GGA-PBEsol run on Y₂CrMnO₆ in P2₁/c, (010) slab, 8.5 Å film (remark: not the ground state) finished: largest single-site spin moment (m_max) = 3.171 μ_B
r2SCAN+D3(BJ) run on YLuCl2Br4 in C2 finished: average bond length from Y to its 6 closest atoms = 2.743 Å, average bond length from Lu to its 6 closest atoms = 2.693 Å